{"compound": "In2SeS", "space_group": "Cc", "method": "HSE06", "computed minimum direct energy gap [eV]": 2.19}
{"compound": "orthorhombic Cu2GeO3", "space_group": "C2221, #20", "method": "HSE06", "computed minimum direct energy gap [eV]": 2.62, "density [g/cm3]": 3.42, "decomposition energy (negative if stable) [meV per atom]": 83}
{"compound": "hexagonal SiC (silicon carbide)", "space_group": "P63/mmc, #194", "method": "r²SCANh", "computed minimum direct energy gap [eV]": 2.80, "density [g/cm3]": 3.06, "decomposition energy (negative if stable) [meV per atom]": 385, "observed": "SiC (3C, F-43m): smallest direct gap 6.0 eV (298 K); SiC (moissanite (hexagonal), P63mc): density 3.2 g/cm³"}
{"compound": "orthorhombic CsAsO3", "space_group": "Pna21, #33", "method": "r2SCAN", "computed minimum direct energy gap [eV]": 4.28}
{"compound": "tetragonal Ge2Si", "space_group": "P43212, #96", "method": "r²SCANh", "computed minimum direct energy gap [eV]": 1.53, "computed band gap in the presence of spin-orbit coupling [eV]": 1.50, "density [g/cm3]": 4.83, "decomposition energy (negative if stable) [meV per atom]": 199}
{"compound": "ZnGa2SiN4", "space_group": "I-42m", "method": "HSE06", "computed minimum direct energy gap [eV]": 3.92, "computed band gap in the presence of spin-orbit coupling [eV]": 3.92}
{"compound": "tetragonal Ag2CuTaTe4", "space_group": "P-42m, #111", "method": "HSE06", "computed minimum direct energy gap [eV]": 2.28, "computed band gap in the presence of spin-orbit coupling [eV]": 1.78, "density [g/cm3]": 6.32, "decomposition energy (negative if stable) [meV per atom]": -2}
{"compound": "tetragonal KInTe2", "space_group": "I4/mcm, #140", "method": "HSE06", "computed minimum direct energy gap [eV]": 1.99, "computed band gap in the presence of spin-orbit coupling [eV]": 1.58}
{"compound": "orthorhombic CsTaB2O6", "space_group": "Pmn21, #31", "method": "HSE06", "computed minimum direct energy gap [eV]": 5.27}
{"compound": "cubic Ba2AgBi", "space_group": "Fm-3m, #225", "method": "HSEsol", "computed minimum direct energy gap [eV]": 0.73, "density [g/cm3]": 6.83, "decomposition energy (negative if stable) [meV per atom]": 41}
{"compound": "Ga2GeSi2As2Se2", "space_group": "C2", "method": "r²SCANh", "computed minimum direct energy gap [eV]": 2.33, "density [g/cm3]": 4.60}
{"compound": "monoclinic Ca2SnGeTe4", "space_group": "Cm, #8", "method": "HSE06", "computed minimum direct energy gap [eV]": 0.82}
{"compound": "orthorhombic CaGdTiTaO7", "space_group": "Imma, #74", "method": "HSE06", "computed minimum direct energy gap [eV]": 4.64}
{"compound": "rhombohedral KAsS2", "space_group": "R-3, #148", "method": "HSE06", "computed minimum direct energy gap [eV]": 2.67}
{"compound": "trigonal SrAgCuSiTe4", "space_group": "P31, #144", "method": "HSE06", "computed minimum direct energy gap [eV]": 2.02}
{"compound": "orthorhombic BaSrMgP2", "space_group": "Cmc21, #36", "method": "HSE06", "computed minimum direct energy gap [eV]": 2.01}